r²SCAN+U predicts that CrGeSbO6 (P42nm) (temp. 300 K) has a lattice thermal conductivity within one 100 nm grain (a) of 16 W/(m K), a lattice thermal conductivity within one 100 nm grain (b) of 16 W/(m K) and a lattice thermal conductivity within one 100 nm grain (c) of 16 W/(m K).
r²SCAN predicts that Ca5Si2N6 (C2/c) (temp. 600 K) has a lattice thermal conductivity within one 100 nm grain (a) of 1.7 W/(m K), a lattice thermal conductivity within one 100 nm grain (b) of 1.4 W/(m K) and a lattice thermal conductivity within one 100 nm grain (c) of 1.6 W/(m K).